DFT results

monoclinic As8Te3 [C2/m] by LDA (remark: doubtful: the average over energy may be far from the value at the Fermi level itself, and can even change the other way) -> average DOS within approximately ±0.4 eV of the Fermi level 0.210 states/eV per atom